DFT results

| crystal | space group | system | theory | remark | result |
|---|---|---|---|---|---|
| VTiSe2Te2 | - | two-dimensional structure | HSE | doubtful: this k-mesh is coarse for a metal | WF 5.0 eV |
| rocksalt lanthanum monoarsenide | - | -1% (001) biaxial strain | GGA-PBEsol | - | ρ_calc 6.328 g cm⁻³; mean NN distance 3.026 Å; shortest center-to-vertex distance in the La coordination polyhedron 3.026 Å; maximum distance from La to its first-shell neighbors 3.064 Å; lattice strain Δd/d_0 of the (001) planes 0.264 % |
| ReW3V4Zr4 | C2/m, #12 | ε = +2% along [100], all other strain components zero | GGA-PBE | - | mean NN distance 2.789 Å; shortest center-to-vertex distance in the Re coordination polyhedron 2.626 Å; maximum distance from Re to its first-shell neighbors 2.652 Å |
| hcp La | P63/mmc | - | r2SCAN+D3(BJ) | - | density of electronic states g(E) within roughly 0.2 eV on either side of the Fermi level 1.810 states/eV per atom; mean carrier speed at the Fermi energy 3.694 10⁵ m/s |